First-principles data

Calculations on a sheet of VReSe2S2 (+0.5% uniaxial strain in its plane, at right angles to a shortest lattice vector) with PW91 (remark: doubtful) yield an ionization potential (IP) of 5.29 eV.
Calculations on WVS2Se2 (space group P3m1) with PBE+D3(BJ) yield a ΔE_f of -0.80 eV per atom.
With DFT-r2SCAN, we obtain for face-centered cubic Rh a DOS near E_F (about ±0.2 eV) of 1.205 states/eV per atom and an average Fermi velocity of 6.539 10⁵ m/s.
With PBE+D4, we obtain for trigonal Ga2NP (space group P3m1) (under biaxial strain of -4.5% in the (0001) plane) an average volume per atom of 14.5 Å³ per atom.